First-principles data

Co4Al3SiGe4 in I-42m, no. 121; vdW-DF3-opt2; calculated E_g 0.00 eV
TaWAu, (100) surface slab, t ≈ 8 Å, outermost Au atoms replaced with Pt; HISS; calculated E_g 0.00 eV
InSnSe3 in P-31m, no. 162, two-dimensional crystal, 2-layer slab; rVV10; calculated E_g 0.29 eV
Mg3Hg2Se5 in I-4m2, no. 119, (100) surface, film thickness 6.4 Å; HSE06; calculated E_g 1.87 eV
ZrMoN2 in Pnma, (010) surface, 7.6 Å film; LDA; calculated E_g 0.00 eV
Ti3Ag in P4/nmm, no. 129, (100) surface, film thickness 5.7 Å; r2SCAN; calculated E_g 0.00 eV
Nb8Mo, (110) film, about 14 Å thick, with Ta for the outermost Nb; HSE06; calculated E_g 0.00 eV
CsLiSeO4 in F-43m, no. 216, (110) surface, film thickness 8.6 Å; HSE06; calculated E_g 5.60 eV
L12 FePt3; GAM; calculated E_g 0.00 eV
AgZnVO4 in I-4, no. 82; LDA; calculated E_g 2.17 eV
PbGeTeO6 in P312, no. 149, (11-20) surface, film thickness 5.1 Å; HSE06; calculated E_g 4.58 eV
CdGa2HfO6 in P-3m1, (11-20) surface, 5.1 Å film; HSE06; calculated E_g 3.57 eV
PtNi3 in I4/mmm, no. 139; PBEsol+SOC; calculated E_g 0.00 eV
Ca2Mg4Zn, (0001) surface slab, thickness ≈ 15 Å, indices referred to the ordered cell, Cd substituted for the outermost Mg; PBEsol; calculated E_g 0.00 eV
RbAu3Se2 in P-3m1, no. 164; r2SCAN; calculated E_g 1.79 eV
Hf3Zr2Se10 in C2/m, sheet, 1 layer; r2SCAN+D3(BJ)-ATM; calculated E_g 0.84 eV